DFT results

Compound  Space group  Case  Functional  Remark  Surface energy γ [J m⁻²]
β-cuprous mercuric iodide  I-42m, tetragonal  (1 0 1) facet, 16.7 Å thick film  PBE  -  0.06
NbP2  C2/m  (100) surface, 15.4 Å film  LDA  doubtful: it includes the strain energy of another functional's geometry  2.50
La2ScInO6  P21/c  (010) surface, 5.7 Å film  PBE  -  1.02
SnMgO2  P21/m, monoclinic  (0 1 0) facet, 3.5 Å thick film  PBEsol  -  0.78
BeZrB  P-6m2, hexagonal  (11-20) facet, 5.1 Å thick film  r2SCAN  -  3.03
AgCuAl3  P3m1  (11-20) surface, 4.2 Å film  LDA  doubtful: it includes the strain energy of another functional's geometry  1.08
Ta2WMo2  Fmmm, orthorhombic  (0 1 0) facet, 6.8 Å thick film  PBEsol  -  3.09
ScHgGaO4  R3m, rhombohedral  (11-20) facet, 5.0 Å thick film  LDA  doubtful: it includes the strain energy of another functional's geometry  0.95
rock-salt BaO  Fm-3m  (110) surface, 7.9 Å film  PBE+D4  doubtful: it includes the strain energy of another functional's geometry  0.75
LaRhSi3  I4mm  (100) surface, 6.4 Å film  SevenNet-0 (machine-learned potential)  -  0.97
TiAl4  C2/m, monoclinic  (1 0 0) facet, 7.2 Å thick film  LDA  doubtful: it includes the strain energy of another functional's geometry  1.62
PtNi2Al3  Cmmm, orthorhombic  (0 1 0) facet, 18.5 Å thick film  PBEsol  -  1.78